DFT results

YNiSi (space group Pnma, #62) by r²SCAN -> net spin moment 0.00 μB per atom
ZrNi3Ge2 (space group C2/m) by PBEsol -> net spin moment 0.00 μB per atom
Zn15PtO16 (space group Cm, #8) by r²SCAN -> net spin moment 0.06 μB per atom
K2P2S6 (space group Immm, #71) by r2SCAN+rVV10 -> net spin moment 0.00 μB per atom